First-principles data

We ran PBEsol on a nanosheet of palladium tantalum niobium sulfide PdTaNbS<sub>6</sub> (+2% in-plane biaxial strain) and found that its D(E) averaged from about 0.2 eV below to about 0.2 eV above E<sub>F</sub> is 0.156 states/eV per atom, its strain energy is 8.136 meV per atom and its mean normal membrane stress (tension positive) is 2.095 N/m.
We ran r2SCAN on Pt<sub>3</sub>NiSiGe<sub>3</sub> [Pm] and found that its D(E) averaged from about 0.2 eV below to about 0.2 eV above E<sub>F</sub> is 0.281 states/eV per atom.
We ran PBE on β-TaRu and found that its D(E) averaged from about 0.2 eV below to about 0.2 eV above E<sub>F</sub> is 1.548 states/eV per atom and its average Fermi velocity is 3.026 10⁵ m/s.
We ran r2SCAN on intermetallic Ni<sub>2</sub>CuIn<sub>3</sub> [Cmmm] and found that its D(E) averaged from about 0.2 eV below to about 0.2 eV above E<sub>F</sub> is 0.410 states/eV per atom.
When hexagonal WC is calculated with WC+SOC, the D(E) averaged from about 0.2 eV below to about 0.2 eV above E<sub>F</sub> is 0.153 states/eV per atom and the average Fermi velocity is 4.941 10⁵ m/s.
When ordered W<sub>0.5</sub>Mo<sub>0.5</sub>N [P6<sub>3</sub>/mmc] (ε_[1-100] = +3%, uniaxial) is calculated with LDA, the D(E) averaged from about 0.2 eV below to about 0.2 eV above E<sub>F</sub> is 0.367 states/eV per atom and the uniaxial stress (tension positive) is 15.25 GPa.
When intermetallic NbW<sub>3</sub> [P4/mmm] is calculated with LDA (VWN), the D(E) averaged from about 0.2 eV below to about 0.2 eV above E<sub>F</sub> is 0.385 states/eV per atom and the average Fermi velocity is 8.079 10⁵ m/s.
When Sr<sub>4</sub>In<sub>2</sub>PN [Amm2] (ε_[100] = -2%, uniaxial) is calculated with PBE (remark: doubtful: the average over energy may be far from the value at the Fermi level itself, and can even change the other way), the D(E) averaged from about 0.2 eV below to about 0.2 eV above E<sub>F</sub> is 0.488 states/eV per atom.
When body-centered cubic Pd is calculated with PBE, the D(E) averaged from about 0.2 eV below to about 0.2 eV above E<sub>F</sub> is 1.336 states/eV per atom, the average Fermi velocity is 4.573 10⁵ m/s and the energy relative to fcc is 39.03 meV per atom.
We ran PBE on Ca2TiMnO6 [P4/mmm] (on the lattice of Sr2TiMnO6) (remark: doubtful) and found that its D(E) averaged from about 0.2 eV below to about 0.2 eV above E<sub>F</sub> is 0.057 states/eV per atom and its spin polarization ratio near the Fermi energy is 37.48 %.
We ran rev-vdW-DF2 on MoReS4 [R3m] (at 3 GPa) and found that its D(E) averaged from about 0.2 eV below to about 0.2 eV above E<sub>F</sub> is 0.619 states/eV per atom.
When intermetallic Fe<sub>3</sub>Pd<sub>2</sub> [I4/mmm] (at the lattice parameters of Fe<sub>3</sub>Ni<sub>2</sub>) is calculated with PBEsol, the D(E) averaged from about 0.2 eV below to about 0.2 eV above E<sub>F</sub> is 1.195 states/eV per atom, the spin polarization ratio near the Fermi energy is -30.05 % and the maximum local spin moment is 2.793 μ_B.
We ran PBEsol on TiMoSSe<sub>3</sub> [P3m1] (remark: doubtful) and found that its D(E) averaged from about 0.2 eV below to about 0.2 eV above E<sub>F</sub> is 0.262 states/eV per atom.
We ran PBE on the rubidium copper aluminum nitride RbCuAlN<sub>2</sub> [P-4m2] and found that its D(E) averaged from about 0.2 eV below to about 0.2 eV above E<sub>F</sub> is 0.497 states/eV per atom, its spin polarization ratio near the Fermi energy is 27.97 % and its maximum local spin moment is 0.287 μ_B.
We ran LDA on intermetallic Hg<sub>3</sub>Li [P6<sub>3</sub>/mmc] (remark: doubtful: it relaxed to a cell whose proportions differ from the given one's by over 8%) and found that its D(E) averaged from about 0.2 eV below to about 0.2 eV above E<sub>F</sub> is 0.255 states/eV per atom.
We ran PBE+D3(BJ) on ZrTe2 [P-3m1] (+2.25% biaxial strain in the (0001) plane) and found that its D(E) averaged from about 0.2 eV below to about 0.2 eV above E<sub>F</sub> is 0.311 states/eV per atom, its average Fermi velocity is 4.701 10⁵ m/s, its strain energy is 7.130 meV per atom and its average in-plane normal stress (+ tensile, − compressive) is 1.737 GPa.
We ran PBEsol on NaCl-type CdTe and found that its D(E) averaged from about 0.2 eV below to about 0.2 eV above E<sub>F</sub> is 0.410 states/eV per atom and its average Fermi velocity is 5.736 10⁵ m/s.
We ran PBEsol on Mo [Im-3m] (at 6 GPa) and found that its D(E) averaged from about 0.2 eV below to about 0.2 eV above E<sub>F</sub> is 0.608 states/eV per atom, its average Fermi velocity is 8.220 10⁵ m/s and its melting temperature is 2973 K. Experiment gives Mo (Im-3m) at ambient pressure a melting point of 2895 K (polycrystal, metal wire).
We ran PBEsol on CuPt-ordered InAs<sub>0.5</sub>Sb<sub>0.5</sub> ((10-10) in-plane biaxial strain of +0.5%) (remark: doubtful) and found that its D(E) averaged from about 0.2 eV below to about 0.2 eV above E<sub>F</sub> is 0.036 states/eV per atom.
When the sodium chloride Na<sub>2</sub>Cl<sub>3</sub> [R-3c] is calculated with PBEsol, the D(E) averaged from about 0.2 eV below to about 0.2 eV above E<sub>F</sub> is 0.762 states/eV per atom.
When the indium gold oxide InAuO [Cmme] is calculated with PBE+U (remark: doubtful), the D(E) averaged from about 0.2 eV below to about 0.2 eV above E<sub>F</sub> is 0.080 states/eV per atom.
We ran PBEsol on CdHg4SeTe4 [R-3m] (remark: doubtful) and found that its D(E) averaged from about 0.2 eV below to about 0.2 eV above E<sub>F</sub> is 0.505 states/eV per atom.
When Ta [Im-3m] (+4.5% biaxial strain parallel to (110), zero out-of-plane strain) is calculated with TPSS, the D(E) averaged from about 0.2 eV below to about 0.2 eV above E<sub>F</sub> is 1.496 states/eV per atom, the average Fermi velocity is 5.282 10⁵ m/s, the strain energy is 92.87 meV per atom and the average in-plane normal stress (+ tensile, − compressive) is 16.61 GPa.
When intermetallic RuCo [Pm] is calculated with PBEsol, the D(E) averaged from about 0.2 eV below to about 0.2 eV above E<sub>F</sub> is 1.343 states/eV per atom, the spin polarization ratio near the Fermi energy is -9.26 % and the maximum local spin moment is 1.436 μ_B.
When the hafnium chromium nitride HfCrN<sub>2</sub> [P4/mmm] is calculated with r2SCAN, the D(E) averaged from about 0.2 eV below to about 0.2 eV above E<sub>F</sub> is 0.304 states/eV per atom, the average Fermi velocity is 6.400 10⁵ m/s, the spin polarization ratio near the Fermi energy is 32.57 % and the maximum local spin moment is 3.006 μ_B.
When In<sub>2</sub>NP [P3m1] (at the lattice parameters of In<sub>2</sub>NAs) is calculated with PBEsol, the D(E) averaged from about 0.2 eV below to about 0.2 eV above E<sub>F</sub> is 0.149 states/eV per atom.
When intermetallic LaIn<sub>3</sub> [Pm-3m] is calculated with PBEsol, the D(E) averaged from about 0.2 eV below to about 0.2 eV above E<sub>F</sub> is 0.525 states/eV per atom, the polycrystalline shear modulus in the Voigt-Reuss-Hill approximation is 33.59 GPa, the Young's modulus (Voigt–Reuss–Hill average) is 84.93 GPa, the elastic constant C<sub>11</sub> is 99.78 GPa, the elastic constant C<sub>12</sub> is 40.10 GPa and the elastic constant C<sub>44</sub> is 36.36 GPa.
When intermetallic HfVRe [Imma] (shear strain of +4.5% between the [001] and [100] directions) is calculated with PBE, the D(E) averaged from about 0.2 eV below to about 0.2 eV above E<sub>F</sub> is 0.506 states/eV per atom.
We ran PBE on gamma′-Fe4C [Pm-3m] (+2.4% uniaxial strain along [110]) and found that its D(E) averaged from about 0.2 eV below to about 0.2 eV above E<sub>F</sub> is 1.015 states/eV per atom, its spin polarization ratio near the Fermi energy is -67.82 %, its maximum local spin moment is 2.797 μ_B, its strain energy is 1.805 meV per atom and its uniaxial stress (tension positive) is 2.631 GPa.
We ran PBE on the sodium germanide NaGe<sub>3</sub> [Pm-3m] (remark: doubtful: the k-mesh, or the interpolation on it, may be too coarse) and found that its D(E) averaged from about 0.2 eV below to about 0.2 eV above E<sub>F</sub> is 0.378 states/eV per atom.
We ran PBE on intermetallic AuCu<sub>2</sub>Ti [F-43m] and found that its D(E) averaged from about 0.2 eV below to about 0.2 eV above E<sub>F</sub> is 0.824 states/eV per atom and its average Fermi velocity is 3.228 10⁵ m/s.
When the titanium niobium oxide TiNbO<sub>4</sub> [Cmmm] is calculated with PBEsol, the D(E) averaged from about 0.2 eV below to about 0.2 eV above E<sub>F</sub> is 0.560 states/eV per atom.